Q: What does GGA-PBEsol give for a (11-20)-oriented surface of AuSrP (P-6m2) (8.6 Å thin film)?
A: The surface energy is 0.90 J/m².

Task: estimate the HSE result for a (001)-oriented surface of Ru6ZrSc5 (Immm) (6.7 Å thin film) (remark: doubtful: it includes the strain energy of another functional's geometry).
Answer: surface energy 2.20 J/m²

Task: estimate the HISS result for the (100) surface of Cu2ZnAl2 (Pmmn) (4.1 Å film) (remark: doubtful: it includes the strain energy of another functional's geometry).
Answer: surface energy 1.26 J/m²

Q: What does MACE-MPA-0 (machine-learned potential) give for a (10-10)-oriented surface of InCuLu (P-62m) (6.3 Å thin film)?
A: The surface energy is 1.15 J/m².